Calculated properties

crystal & system & functional & remark & initial-state contribution to the O 1s binding energy shift from the average over O atoms in the defect-free film [eV] & O 1s binding energy shift in the initial-state approximation, relative to the same atom without the defect [eV] \\
\hline
amorphous InGaZnO4 of low density (4.75 g/cm³) & O atom (bonded to 2 In, 1 Ga and 1 Zn; 3.98 Å from the defect) at interstitial H (charge +1; as a hydroxyl; nearest metals Zn at 2.5 Å, In at 2.6 Å, Ga at 2.6 Å, Zn at 2.6 Å and Zn at 2.8 Å) & DFT-r2SCAN & not checked against measurements; a learned potential made the glass; includes a lasting rearrangement of the glass; without the cell's charged background, about 0.2 eV higher per unit of positive charge; with the core hole its sign may differ & 0.14 & -0.14 \\